orthorhombic NiFeTi4 (space group No. 65) by PET-OMat-S (machine-learned potential) → VRH shear modulus G 58.01 GPa, Hill Young's modulus E_H 152.8 GPa, VRH Poisson's ratio 0.317, longitudinal sound velocity v_l (polycrystalline) 6.058 km/s, v_t (polycrystal) 3.138 km/s, θ_D from elastic constants 430.1 K
trigonal W4NbCN4 (space group No. 156) by MACE-MPA-0 (machine-learned potential) → VRH shear modulus G 155.5 GPa, Hill Young's modulus E_H 414.6 GPa, C11 652.3 GPa, C12 339.7 GPa, C13 242.6 GPa, C33 768.9 GPa
tetragonal GaP (space group No. 136) by DFT-r2SCAN → VRH shear modulus G 42.41 GPa, Hill Young's modulus E_H 108.4 GPa, C11 124.4 GPa, C12 61.81 GPa, C13 46.69 GPa, C33 178.3 GPa; vs experimental value: GaP (F-43m): shear modulus = 56.5 GPa, Young's modulus = 139 GPa (polycrystal, 298 K)
monoclinic Ta3SiGe5 (space group No. 5) by PET-OMat-S (machine-learned potential) → VRH shear modulus G 96.03 GPa, Hill Young's modulus E_H 238.8 GPa, highest Gamma-point phonon wavenumber of the calculated cell 343.2 cm-1, energy relative to the composition-weighted average of TaSi2 and TaGe2 in their P6422 forms 13.00 meV/atom, VRH Poisson's ratio 0.243, longitudinal sound velocity v_l (polycrystalline) 5.153 km/s
tetragonal MgSrBaS2I2 (space group No. 107) by MACE-MPA-0 (machine-learned potential) → VRH shear modulus G 17.09 GPa, Hill Young's modulus E_H 43.77 GPa, highest Gamma-point phonon wavenumber of the calculated cell 343.3 cm-1, energy relative to the composition-weighted average of Ba2MgS2I2 and Sr2MgS2I2 in their I4/mmm forms 5.006 meV/atom, VRH Poisson's ratio 0.281, longitudinal sound velocity v_l (polycrystalline) 3.613 km/s
orthorhombic NbTaZnN4 (space group No. 74) by DFT-PBEsol → VRH shear modulus G 116.8 GPa, Hill Young's modulus E_H 297.1 GPa, highest Gamma-point phonon wavenumber of the calculated cell 732.5 cm-1, VRH Poisson's ratio 0.272, longitudinal sound velocity v_l (polycrystalline) 6.834 km/s, v_t (polycrystal) 3.822 km/s
orthorhombic Zn3MgCa2Sr2 (space group No. 69) by MACE-MPA-0 (machine-learned potential) → VRH shear modulus G 15.67 GPa, Hill Young's modulus E_H 38.76 GPa, highest Gamma-point phonon wavenumber of the calculated cell 183.1 cm-1, energy relative to the composition-weighted average of Sr4MgZn3 and Ca4MgZn3 in their I4/mmm forms 11.98 meV/atom, VRH Poisson's ratio 0.236, longitudinal sound velocity v_l (polycrystalline) 3.663 km/s
Lu5ScIrO12 (space group P1) by MACE-MPA-0+D3(BJ) (machine-learned potential) → VRH shear modulus G 67.82 GPa, Hill Young's modulus E_H 178.1 GPa, highest Gamma-point phonon wavenumber of the calculated cell 655.8 cm-1, energy relative to the composition-weighted average of Sc6IrO12 and Lu6IrO12 in their R-3 forms 2.865 meV/atom, VRH Poisson's ratio 0.313, longitudinal sound velocity v_l (polycrystalline) 5.213 km/s
tetragonal SrBaO2 (space group No. 123) by MACE-MPA-0+D3(BJ) (machine-learned potential) → VRH shear modulus G 45.50 GPa, Hill Young's modulus E_H 114.4 GPa, C11 136.2 GPa, C12 55.91 GPa, C13 42.63 GPa, C33 152.7 GPa
hexagonal Na6AsBi (space group No. 187) by PET-MAD-S 1.6 (machine-learned potential) → VRH shear modulus G 10.03 GPa, Hill Young's modulus E_H 25.83 GPa, C11 38.53 GPa, C12 18.95 GPa, C13 4.78 GPa, C33 48.61 GPa
tetragonal Nb2TiGe2 (space group No. 127) by PET-MAD-S 1.6 (machine-learned potential) → VRH shear modulus G 90.36 GPa, Hill Young's modulus E_H 224.7 GPa, C11 257.2 GPa, C12 88.09 GPa, C13 96.74 GPa, C33 234.8 GPa
LiFeHf2O6 (space group R3) by DFT-PBEsol → VRH shear modulus G 59.91 GPa, Hill Young's modulus E_H 157.1 GPa, C11 257.3 GPa, C12 120.5 GPa, C13 74.30 GPa, C33 211.7 GPa